{"compound": "bilayer of α-In2Se3-type In2S3 (fourfold side up) on α-In2Se3-type In2S3 (fourfold side down) in AbBcA AcBbA stacking", "system": "ε_biaxial = -4%, registry given bottom first, anions in caps", "method": "rev-vdW-DF2", "remark": "not checked against measurements; a layer's own planes slip at some shifts, so it may keep its form only by symmetry", "ΔE vs. AbBcA BaCcB stacking [meV per unit cell]": 78.81, "interlayer gap Δz between the interfacial atomic planes [Å]": 3.643}
{"compound": "H₃PO₄ + SnF₃(OSi(OH)₃) → SnF₃(OP(O)(OH)₂) + Si(OH)₄ (aqueous phase)", "system": "undissociated solutes at 1 mol L⁻¹ in pure water, no explicit solvent molecules", "method": "r²SCAN-D4/SMD//B3LYP-D4", "remark": "checked against only a few measurements", "G(products) − G(reactants) at 25 °C [kJ/mol]": 5.5}
{"compound": "O vacancy close to the interface of polar 4H-SiC surfaces with nitrided SiO₂", "system": "2.3 Å into the amorphous SiO2 from interface 1, the Si face, (0001), of 4H-SiC against nitrided SiO2, total charge 0, reaction: among the atoms of Si-Si + HF, a step that breaks Si-Si and F-H and forms Si-H, Si-H and Si-F", "method": "RPBE", "remark": "one path at one site in one model; a more direct path may be much lower; not checked against measurements", "barrier for the forward reaction [eV]": 1.68, "reverse barrier [eV]": 1.19}
{"compound": "MgZn3Se4", "space_group": "P-43m", "system": "Re on Zn's site, an ordered alloy", "method": "DD-RSH-CAM", "remark": "spin-orbit coupling matters here, and is left out; less sure for a partly filled d or f shell", "E(2+/+) - E_VBM [eV]": 0.83, "E_CBM - E(2+/+) [eV]": 2.54, "E(+/0) - E_VBM [eV]": 1.49, "E_CBM - E(+/0) [eV]": 1.88}